DFT results

Formula & Space group & Method & Result \\
\hline
Ba$_2$Cu$_3$O$_4$Br$_2$ & I4/mmm & rev-vdW-DF2 & crystallographic density D$_x$ 5.05 g/cc; signed distance to the hull of all other phases (positive above) 10 meV/atom; DOS at the Fermi level 0.25 per eV per atom \\
CsCuI$_2$ & C2/c & r2SCAN+rVV10 & volume 38 Å^3/atom \\